| Compound | Symmetry | Case | Theory | Remark | Result |
|---|---|---|---|---|---|
| osmium (Os) | P6<sub>3</sub>/mmc | freestanding 1.1-nm-thick (11-20)-oriented thin film, [0001] transport, 8 ML slab, 300 K | r²SCAN | not checked against measurements; the relaxation wasn't fully converged; magnetic here, unlike the bulk, perhaps spuriously; functionals differ widely on its moments | ballistic conductance per width (Fermi level shifted by -0.2 eV) 14.5 G₀/nm; ballistic conductance per width (Fermi level shifted by -0.1 eV) 14.3 G₀/nm; ballistic conductance per width (Fermi level shifted by +0.1 eV) 12.7 G₀/nm; ballistic conductance per width (Fermi level shifted by +0.2 eV) 12.8 G₀/nm |
| gaseous MoCp(CO)⁻ | - | quintet, anion of: carbonyl(cyclopentadienyl)molybdenum | r2SCAN-D4//ωB97X-D3(BJ) | the singlet is spin-contaminated, so the true gap may differ much; a ground state's spin is unsure | electronic energy of the singlet relative to the quintet 0.13 eV |